formula	space group	functional	remark	highest phonon wavenumber at q = 0 (without LO–TO splitting) [cm⁻¹]
elpasolite Cs2LiLaCl6	Fm-3m	PBEsol+D3(BJ)	without LO-TO splitting	298